Calculated properties

* zirconium monotelluride (ZrTe), neutral Zr antisite on the Te site (Zr_Te) in a sheet, cell size N_atoms = 36: HSE12s (remark: doubtful) CBM depth below vacuum 3.71 eV